First-principles data

| compound | symmetry | method | remark | WRu$_{2}$Ni–WPt$_{2}$Ni mixing energy (P4/mmm endmembers as reference) [meV atom⁻¹] |
|---|---|---|---|---|
| intermetallic W$_{2}$RuPt$_{3}$Ni$_{2}$ | Fmmm | r²SCAN-L | doubtful: it includes the strain energy of another functional's geometry | -23.92 |